DFT-LDA predicts that an uncharged 180° domain wall in an SnS-type monolayer of PbGeSe2 (Ge and Se above, Pb and Se below) (started on a row with an upper metal, two walls per 10 cells) (remark: not checked against measurements; the wall may be at a saddle, and functionals differ widely) has a wall energy (negative if stripes are preferred) of 35.88 meV/Å, a wall width (from the steepest gradient between rows) of 6.5 Å and a peak polar displacement between the walls as a share of the uniform layer's of 1.08.

transition-state theory on r²SCAN+rVV10 predicts that the reaction O-InMe2* + tBuOH → O-InMe(OtBu)* + CH4 (co-reactant's ligand exchange; following O-H* + InMe3 → O-InMe2* + CH4; the grafted In is bonded to one O and one OH of the surface) on α-cristobalite SiO2(101) with a single-silanol surface concentration of 4.9 × 10¹⁴ cm⁻² (periodic cell with a 1.63 nm² cross section) (remark: this method missed its lab check on barriers) has a log10 of the rate constant of crossing the barrier in s⁻¹ (from the adsorbed state, 100 °C) of -1.6, a log10 of the rate constant of crossing the barrier in s⁻¹ (from the adsorbed state, 200 °C) of 1.5, a log10 of the rate constant of crossing the barrier in s⁻¹ (from the adsorbed state, 300 °C) of 3.6 and a log10 of the rate constant of crossing the barrier in s⁻¹ (from the adsorbed state, 400 °C) of 5.1.

r²SCAN-D4/SMD//B3LYP-D4 predicts that the aqueous cleavage of the Si-O bond of Si(NH2)3-OSiH3 (a cluster model of silicon oxynitride) by H3PO4 with H3O⁺ (3 further explicit waters, etchant at 1 mol/L, its parts already together, an alternative to the lowest path found, associative path) (remark: this method missed its lab check; a structure keeps a stray imaginary mode) has a Gibbs energy barrier at 25 °C (largest rise from the reactants or any minimum reached first) of 73.2 kJ/mol.

HSE06 on r²SCAN geometries predicts that an O atom (bonded to 4 Zn; 2.54 Å from the defect) at an O vacancy holding two H (charge 0; as two H on metals; the missing O was bonded to 4 Zn; nearest metals Zn at 1.7 Å, Zn at 2.0 Å, Zn at 2.1 Å, Zn at 2.6 Å and In at 3.1 Å) in amorphous In-Zn-O with In:Zn = 1:5 (remark: such values missed their lab check; a learned potential made the glass; the sign means little, as η is near 1) has a quadrupole coupling C_Q of ¹⁷O of -1.00 MHz.

rev-vdW-DF2 gives the reaction Mo(NH2)(CO)4* → Mo(NH2)(CO)3* + CO* on Mo/N-terminated β-Mo2N(001) (remark: this method puts whole depositions too far uphill; a ligand is bound by another atom than usual) a reaction energy (each species adsorbed separately) of 0.00 eV.

DD-RSH-CAM gives strontium on the beryllium site in wurtzite beryllium oxide in P63mc, #186 a distance from the Sr atom to its nearest neighbour, O (charge -2) of 2.15 Å and a displacement of the Sr atom from the lattice site (charge -2) of 0.06 Å.

r²SCAN+rVV10 gives the reaction Y-O + NH3 → Y-NH2 + H-O of one molecule with one Y-O bond in vitreous Y2Si2O7 (one 2.26 Å target bond screened for a low TS and a low product, attacked Y coordinated by 8 O, leaving O coordinated by 1 Si and 2 Y at 98° and 141° to the bond) (remark: not checked against measurements; a learned potential made the glass; other bonds change too; the search is unsure in glasses with a metal) an energy of the molecule beside the bond before it reacts (relative to the free gas and the empty glass) of -0.82 eV.

hybrid DFT (HSE06) gives molybdenum at a substitutional site in cubic diamond (carbon) (charge +1, spin 1/2, about C2v symmetry, nucleus: C with 4 C at 1.50 to 1.56 Å, 2.63 Å from the atom with the most spin, mean of 4 alike) a principal ¹³C hyperfine value (smallest in size) of 23.2 MHz, a principal ¹³C hyperfine value (middle in size) of 23.3 MHz, a principal ¹³C hyperfine value (largest in size) of 29.9 MHz and a core-polarization part of the isotropic ¹³C hyperfine coupling of -1.32 MHz.